* C10H21Cl2N3OPt in P-1, no. 2: r2SCAN+rVV10 N–H nearest-neighbor distance 1.03 Å, H–C nearest-neighbor distance 1.09 Å, C–O nearest-neighbor distance 1.24 Å, N–C nearest-neighbor distance 1.33 Å, N–Pt nearest-neighbor distance 2.03 Å, Pt–Cl nearest-neighbor distance 2.32 Å